Calculated properties

With SCAN, we obtain for K2SBr3Cl3 [Fmm2, no. 42] a formation energy per atom of -1.10 eV per atom.
Calculations on C3H5ClN2Se [P21/c, no. 14] with DFT (LDA) (remark: doubtful: it includes the strain energy of another functional's geometry) yield a formation energy per atom of -0.23 eV per atom.
With DFT-r2SCAN, we obtain for Pb3Mg3S2Se4 [P-3m1] a harmonic average of the effective mass of holes over crystal directions of 0.240 m_e.
With DFT-HSE06, we obtain for scheelite-type gadolinium arsenate a formation energy per atom of -2.44 eV per atom.
With DFT-HSE06, we obtain for geikielite (magnesium titanate) (uniaxial ε_[0001] = -4.5%, ε⊥ = 0) a calculated lowest direct band-gap energy E_dir of 5.436 eV, a strain energy of 20.34 meV/atom and an applied uniaxial stress (σ > 0 for tension) of -13.88 GPa. Experimentally, unstrained MgTiO3 (R-3) has a band gap of 3.7 eV (298 K).
Calculations on C2H9N11O8 [C2/c, no. 15] (at p = 1 GPa) with r2SCAN+rVV10 (remark: doubtful) yield a CBM effective mass of 5.32 m_e.
With DFT-r2SCAN, we obtain for CdHg3S4 [P-43m, no. 215] (under biaxial strain of +1.5% in the (110) plane) a strain energy of 2.874 meV/atom and an average in-plane normal stress (+ tensile, − compressive) of 1.248 GPa.
Calculations on Fe2BiNbO6 [R3, no. 146] with mBJ (remark: doubtful) yield a harmonic average of the effective mass of holes over crystal directions of 5.865 m_e.
With HSE06+D3, we obtain for C2H6Cl5SeTa [Cmc21, no. 36] (under biaxial strain of +2% in the (001) plane) a calculated lowest direct band-gap energy E_dir of 3.350 eV.
Calculations on FePdS2 [P-6m2, no. 187] with DFT-r2SCAN (remark: doubtful) yield a mean atomic volume of 16.0 Å³/atom.
With optB88-vdW, we obtain for C28H10F8Se4 [P21/c, no. 14] (at the lattice parameters of C28H10F8S4) a calculated band gap of 1.46 eV.
Calculations on AgCdAlTe3 [Cm, no. 8] (under biaxial strain of -0.8% in the (001) plane) with DFT-PBEsol yield a calculated lowest direct band-gap energy E_dir of 0.465 eV.